La2Rh2AsPO2 in P4mm, #99 by r²SCAN -> average interband ε₂ between 800 and 2500 nm 5.8
NiMoF6 (nickel molybdenum fluoride) in R-3, #148 by r2SCAN+U -> magnetization M 0.00 Bohr magnetons per atom
samarium zirconate in Fd-3m, #227 by r2SCAN shifted to the HSE06 gap (remark: 4f levels left out) -> refractive index in the long-wavelength limit 2.02, electronic dielectric constant 4.10, real part of the complex refractive index at 589 nm 2.06, Abbe number 40, photon energy hν at the 1 per micron onset of direct absorption 5.57 eV, calculated optical absorption onset relative to E_g 0.74 eV
V-W-Mo compound VW3Mo6 in P21/m, #11 by r²SCAN -> first-neighbor distance r(V–Mo) 2.68 Å, smallest molybdenum–molybdenum separation d_min 2.70 Å, first-neighbor distance r(W–Mo) 2.70 Å
Fe-Rh-Zn compound Fe3Rh4Zn in R-3m, #166 by r²SCAN -> magnetic moment at the Zn site -0.03 μB
CdTl2SnPo4 in I-42m, #121 by r2SCAN+rVV10 -> m_h* (ab plane) 0.27 m_0, hole effective mass along the c axis 1.2 m_0
Y2Zn3Si (yttrium zinc silicide) in Pmc21, #26 by r²SCAN -> ε_2^inter(3 eV) 11, ε_2^inter(5 eV) 9.7
Cu3Ni3Se8 (copper nickel selenide) in R-3m, #166 by r²SCAN -> mean atoms-in-molecules (AIM) charge on Cu 0.49 e, mean atoms-in-molecules (AIM) charge on Ni 0.56 e, mean atoms-in-molecules (AIM) charge on Se -0.39 e